Calculated properties

* CdI2-type zirconium(IV) telluride, Sb substitutional on Zr, 1/9 substitution: vdW-DF3-opt2 electronic density of states near the Fermi level (within about 0.4 eV) 0.331 states/eV per atom